DFT results

With LDA, we obtain for W<sub>3</sub>GeSi<sub>5</sub> (space group Cm, No. 8) (-1.5% uniaxial strain along [010]) an atomic volume of 13 A^3/atom.